BaRu<sub>2</sub>As<sub>2</sub>, thin (101)-oriented layer, thickness: approx. 8 Å, indexing: ordered cell, substitution: Bi for outermost As by WC → mean density of states in a window of roughly ±0.2 eV centred on E<sub>F</sub> 0.970 states/eV per atom
YFeAl<sub>4</sub> (001) in Pmma, no. 51, 20.0 Å slab by mBEEF → mean density of states in a window of roughly ±0.2 eV centred on E<sub>F</sub> 0.492 states/eV per atom
CrCo<sub>5</sub> (010) in Cm, no. 8, 6.2 Å slab by r²SCAN → mean density of states in a window of roughly ±0.2 eV centred on E<sub>F</sub> 0.836 states/eV per atom
ordered Sn<sub>0.25</sub>Ge<sub>0.75</sub> (010) in Pmm2, no. 25, 13.7 Å film with H-terminated surfaces by r²SCAN → mean density of states in a window of roughly ±0.2 eV centred on E<sub>F</sub> 0.018 states/eV per atom, surface energy γ relative to the bulk crystal and gas-phase H<sub>2</sub> 0.336 J/m2
NbWO<sub>4</sub> (110) in I4<sub>1</sub>md, no. 109, 7.3 Å slab by HISS → mean density of states in a window of roughly ±0.2 eV centred on E<sub>F</sub> 0.146 states/eV per atom
Mg4Pt5Cu in P4/mmm, (110) surface, 8.3 Å film by HSE06 (remark: doubtful) → mean density of states in a window of roughly ±0.2 eV centred on E<sub>F</sub> 0.253 states/eV per atom
Sc<sub>2</sub>Sb (101) in P4/nmm, no. 129, 3.7 Å slab by r²SCAN → mean density of states in a window of roughly ±0.2 eV centred on E<sub>F</sub> 1.738 states/eV per atom
Ta<sub>3</sub>V<sub>2</sub>Mo<sub>3</sub> (010) in Immm, no. 71, 4.5 Å slab by PBEsol → mean density of states in a window of roughly ±0.2 eV centred on E<sub>F</sub> 1.280 states/eV per atom
Y<sub>8</sub>C<sub>4</sub>Bi (110) in C2/m, no. 12, 10.4 Å slab by optB88-vdW → mean density of states in a window of roughly ±0.2 eV centred on E<sub>F</sub> 0.770 states/eV per atom
La<sub>2</sub>ZnIn (110) in P4/mmm, no. 123, 13.3 Å slab by HSE06 → mean density of states in a window of roughly ±0.2 eV centred on E<sub>F</sub> 0.781 states/eV per atom
Hf<sub>2</sub>IrSi<sub>2</sub> (100) in P4/mbm, no. 127, 9.3 Å slab by LDA (remark: doubtful) → mean density of states in a window of roughly ±0.2 eV centred on E<sub>F</sub> 0.379 states/eV per atom
Ni<sub>3</sub>CuAl<sub>2</sub> (110) in P4/mmm, no. 123, 4.1 Å slab by MS-B86bl → mean density of states in a window of roughly ±0.2 eV centred on E<sub>F</sub> 0.519 states/eV per atom